DFT results

Compound  System  Functional  Remark  Isotropic component of the tin-119 hyperfine tensor [MHz]  Anisotropic ¹¹⁹Sn hyperfine coupling constant b (A∥ = a + 2b) [MHz]
rutile SnO$_2$  chromium incorporated on the tin sublattice, charge +1, spin 1/2, about D2h symmetry, nucleus: Sn with 6 O at 2.06 to 2.09 Å, 5.87 Å from the atom with the most spin, mean of 4 alike  r2SCAN on HSE06 geometries  the ground state is unsure; the isotropic part lacks core polarization  -20.8  -0.35